InAl₄As₃Sb₂ [Imm2, no. 44], (010) face, 8.4 Å thick film by hybrid DFT (HSE06) → E_vac − E_VBM 5.33 eV
LiAgUF₈ [I-4m2, no. 119] by DFT (r2SCAN) → maximum phonon frequency at Γ (simulation cell) 543.0 cm^-1
Ba₂Sc₂O₅ [Ima2, no. 46], point defect Cuᵢ (q = 0), relative to the pure elements, supercell of 36 atoms by DFT (r2SCAN) → formation energy 2.96 eV
Mg2Ga2S2Se3 [P-3m1] by r2SCAN+D3(BJ) → calculated min. direct gap 1.221 eV
Ge₂Si₃ [C2/c, no. 15], (001) face, 15.5 Å film with H-terminated surfaces by mTASK → E_vac − E_VBM 4.75 eV
CaMgS₂O₈ [P-3m1, no. 164] by MACE-MPA-0+D3(BJ) (machine-learned potential) → enthalpy of formation -2.30 eV atom⁻¹
SiO₂ [R32, no. 155], (10-10) face, 4.6 Å thick film by DFT (LDA) → electron affinity χ 3.85 eV; vs experimental value: SiO2 (amorphous): electron affinity = 0.9 eV (300 K, approximate)
RhAsP [P2₁/c, no. 14], (100) face, 10.9 Å thick film by hybrid DFT (HSE06) → calculated bandgap energy 0.31 eV
YNi4GaAl2 [R-3m], (10-10) surface, 4.6 Å film by DFT (PBEsol) → near-Fermi-level density of states (DOS, window half-width ≈ 0.2 eV) 0.630 states/eV per atom
MgZn₂Te₃ [C222₁, no. 20], (110) face, 17.7 Å thick film by AM05 → E_vac − E_VBM 5.51 eV
ZrV₃C₄ [R-3m, no. 166], point defect Vac_C (q = 0) (next to 3 V and 3 Zr), relative to the pure elements, supercell of 32 atoms by r2SCAN+SOC → formation energy 0.52 eV
KAuS₃ [C2/c, no. 15] by hybrid DFT (HSE06) → calculated widest band gap in the vicinity of the Fermi level 2.711 eV, calculated highest occupied to lowest unoccupied eigenvalue gap 2.711 eV
Y₂RhGa₃ [P6₃/mmc, no. 194] by DFT (PBEsol) (remark: without LO-TO splitting) → ω_max(Γ) 253 cm^-1
VHfTaC₃ [P3m1, no. 156] by hybrid DFT (HSE06) → near-Fermi-level density of states (DOS, window half-width ≈ 0.4 eV) 0.272 states/eV per atom
MgScPt4Si2 [Amm2], Au substituting for Pt (site 2 of 2), 1 in 12 by DFT (r2SCAN) → cell parameter a 7.020 Å, b-axis length 3.577 Å, unit cell dimension c 10.07 Å, ⟨d⟩ from the doped site to its 3 NNs 2.599 Å, relative change in volume per atom 0.789 %
Mo4Se7S [R3m], sheet, 1 layer by HSE06+D3 → avg. NN distance rNN 2.465 Å, z_max − z_min of the atomic positions 3.350 Å, cell parameter a 6.497 Å